Calculated properties

According to HSE, orthorhombic Ga2In2AsSb3 [Pmm2, no. 25] ((100) in-plane biaxial strain of +2%, no out-of-plane cell relaxation) has a theoretical band-gap energy of 0.00 eV.
According to r²SCAN, tetragonal AlZrN2 [I41/amd, no. 141] (lattice parameters set to NbAlN2 values) has a theoretical band-gap energy of 0.00 eV.